## regular Si-Si bond with added 2 F near the interface of SiO2 on Si(001), d_int = 0.2 Å (in a-SiO₂, from interface #2)
r²SCAN results
remark: one site in one model; shallow levels aren't counted
stable charge across the gap of Si: 0.00 e

## interstitial hydrogen near the interfaces of a HfO₂/SiO₂ bilayer dielectric on Si(110), 1.7 Å into the amorphous HfO2 from interface 3, the second interface of SiO2 with HfO2, bonded to 1 O at charge +1, bonded to 2 Hf at charge -1
HSE results
remark: one site in one model; shallow levels aren't counted
stable charge across the gap of Si: 1 e

## a Si dangling bond (backed by three Si) with added H near the interface of HfO2 on Si(001), 0.7 Å into the Si from interface 2, the lower (001) face of Si against HfO2
HISS results
remark: one site in one model; shallow levels aren't counted; a lower structure may be missing
stable charge across the gap of Si: 0.00 e

## regular homopolar Si-Si bond near the Si₄O₅N₂/Si(001) interface, layer: amorphous Si₄O₅N₂, distance from interface 2: 0.1 Å, bonded atoms: 1 N + 3 Si
TASK results
remark: one site in one model; shallow levels aren't counted; a lower state of another sort isn't counted
stable charge across the gap of Si: 0.00 e

## N dangling bond (backed by three Si) with added H near the interface of Si3N4 on Si(111), d_int = 5.1 Å (in a-Si₃N₄, from interface #1)
HISS results
remark: one site in one model; shallow levels aren't counted; a lower structure may be missing
stable charge across the gap of Si: 0.00 e